r2SCAN with independent particles and HSE06's gap, where absorption reaches 1 per μm gives BaAg6O4 (Pnna) (remark: 0.34 eV above the gap) an absorption onset (α = 1 μm⁻¹) of 2.42 eV.
DFT-r2SCAN predicts that CaBi₃O₆ (R3̄) has a photon-energy span of the optically clear window above the lowest-lying plasmon mode of 0.13 eV, a hyperbolic bandwidth of 1.14 eV, a C* (CIE L*C*h) of 2, a lightness in CIE L*a*b* colour space of 47, a CIELAB red–green component of -1 and a color coordinate b* of 2.